| Compound | Space group | System | Functional | Remark | Result |
|---|---|---|---|---|---|
| HfSnS2Te2 | P-3m1, No. 164 | neutral S vacancy defect (v(S)), 24-atom cell | r2SCAN+D3(BJ) | - | mean radial displacement of the defect's first coordination shell (positive outward) 0.048 Å; maximum host-atom displacement 0.606 Å |
| intermetallic NbRh | P4/mmm, No. 123 | In-for-Nb substitution (In(Nb)), 12.5% In | DFT (r2SCAN) | - | lattice parameter along the a axis 2.875 Å; unit-cell edge length c 3.812 Å; doped-site bond distance d_avg, averaged over the 12 nearest neighbours 2.847 Å; relative change in mean atomic volume 0.733 % |
| Au6Ag5In | - | (001) film, about 12 Å thick ({110} on the underlying tetragonal axes) | HISS | doubtful | average DOS within approximately ±0.2 eV of the Fermi level 0.256 states/eV per atom |
| strontium tin oxide Sr2SnO4 | Cmce, No. 64 | Ir-for-Sn substitution (Ir(Sn)), 1 in 4 | r2SCAN+rVV10 | - | substitution energy 3.6 eV |
| zinc tantalum nitride Zn2TaN3 | Cmc2_1, No. 36 | (100) surface plane, 14.6 Å film | hybrid DFT (HSE06) | - | γ_surf 1.0 J m-2 |
| NbPd | C2/m | (100) surface, 9.1 Å film | r2SCAN+SOC | - | γ_surf 2.0 J m-2 |
| strontium bismuth vanadium oxide SrBiVO5 | P-1, No. 2 | - | vdW-DF2 | - | calculated max. energy gap near EF 2.963 eV; calculated highest occupied to lowest unoccupied eigenvalue gap 2.963 eV |
| WAl5 | P6322 | Pb substituting for Al (site 1 of 3), 1 in 40 | SG4 | - | average DOS within approximately ±0.4 eV of the Fermi level 0.205 states/eV per atom |
| Hf4S2Se5Te | Pm, No. 6 | Br-for-Se substitution (Br(Se)) (site 5 of 5), 1 in 10 | HSE06+D3(BJ) | doubtful | total magnetic moment per cell 0.000 μ_B; maximum local spin moment 0.000 μ_B |
| PtPdTe2Se2 | Pc | (010) surface, 19.6 Å film | rVV10 | - | WF 4.7 eV |
| nickel sulfide NiS2 | - | Pt-for-Ni substitution (Pt(Ni)) in a sheet, 1 in 8 | DFT-LDA | - | electron affinity (EA) 4.8 eV |
| calcium nickel silver germanide CaNiAgGe | P4/nmm, No. 129 | - | DFT (r2SCAN) | - | ΔHf -0.4 eV atom⁻¹ |